Simulation summary

Crystal, Symmetry, Method, Remark, Largest atomic moment [μB], Magnetisation [T]
N31NiSi16, R3, PBE0, the magnetic order is undecided, 0.41, 0.03